Task: estimate the LAK on r²SCAN geometries result for a Zn atom (neighbours O at 1.86 and 1.89 Å; nearest metal Ga at 2.79 Å; 1.39 Å from the defect) at an O vacancy with one H 3.9 Å away (charge 0; as H on metal; the missing O was bonded to 2 Ga and 1 Zn; the metals nearest to the vacant site are Zn at 1.4 Å, Ga at 1.9 Å, Ga at 2.3 Å, Zn at 3.1 Å and Zn at 3.7 Å) in a-InGaZnO (In:Ga:Zn = 1:3:2) (remark: not checked against measurements; a learned potential made the glass; the isotropic part lacks core polarization; this form is never the stable one in HSE06).
Answer: isotropic ⁶⁷Zn hyperfine coupling constant 171 MHz, principal value of A(⁶⁷Zn) with the smallest magnitude 157 MHz, principal value of A(⁶⁷Zn) with the second-largest magnitude 165 MHz and zinc-67 principal hyperfine parameter A of largest magnitude 191 MHz

Q: What does r²SCAN give for a Zn atom (neighbours O at 1.91, 1.97, 1.99 and 2.00 Å; nearest metal Ga at 2.97 Å; 3.87 Å from the defect) at an O vacancy holding one H (charge 0; as H on metal; the missing O was bonded to 1 In, 1 Ga and 1 Zn; nearest metals Ga at 2.1 Å, Zn at 2.2 Å, In at 2.5 Å, Zn at 3.0 Å and Zn at 3.5 Å) in a-InGaZnO (In:Ga:Zn = 4:2:3) (remark: not checked against measurements; a learned potential made the glass; it may ionize in a larger cell; the isotropic part lacks core polarization; this form is never the stable one in HSE06)?
A: The isotropic ⁶⁷Zn hyperfine coupling constant is 16.9 MHz, the principal value of A(⁶⁷Zn) with the smallest magnitude is 15.8 MHz, the principal value of A(⁶⁷Zn) with the second-largest magnitude is 16.2 MHz and the zinc-67 principal hyperfine parameter A of largest magnitude is 18.8 MHz.

Task: estimate the HSE06 on r²SCAN geometries result for a Zn atom (neighbours O at 1.94, 1.96, 2.05 and 2.14 Å; nearest metal Ga at 2.89 Å; 5.11 Å from the defect) at an O vacancy with one H 2.9 Å away (charge 0; as H on metal; the missing O was bonded to 1 Ga and 3 Zn; the metals nearest to the vacant site are Zn at 1.7 Å, Zn at 1.9 Å, Ga at 3.4 Å, Zn at 3.4 Å and Ga at 3.6 Å) in a-Ga-Zn-O (cation ratio Ga:Zn = 1:2) (remark: not checked against measurements; a learned potential made the glass; the isotropic part lacks core polarization; this form is never the stable one in HSE06).
Answer: isotropic ⁶⁷Zn hyperfine coupling constant 7.0 MHz, principal value of A(⁶⁷Zn) with the smallest magnitude 6.8 MHz, principal value of A(⁶⁷Zn) with the second-largest magnitude 6.9 MHz and zinc-67 principal hyperfine parameter A of largest magnitude 7.4 MHz

Task: estimate the LAK on r²SCAN geometries result for a Zn atom (neighbours O at 1.95, 1.95 and 2.04 Å; H at 1.58 Å; nearest metal Ga at 2.71 Å; 1.58 Å from the defect) at an O vacancy holding one H (charge 0; as H on metal; the missing O was bonded to 1 Ga and 3 Zn; nearest metals Zn at 1.8 Å, Ga at 1.9 Å, Zn at 1.9 Å, Zn at 2.0 Å and Zn at 3.7 Å) in a-Ga-Zn-O (cation ratio Ga:Zn = 1:1) (remark: not checked against measurements; a learned potential made the glass; it may ionize in a larger cell; the isotropic part lacks core polarization; this form is never the stable one in HSE06).
Answer: isotropic ⁶⁷Zn hyperfine coupling constant 49.9 MHz, principal value of A(⁶⁷Zn) with the smallest magnitude 46.7 MHz, principal value of A(⁶⁷Zn) with the second-largest magnitude 47.9 MHz and zinc-67 principal hyperfine parameter A of largest magnitude 55.2 MHz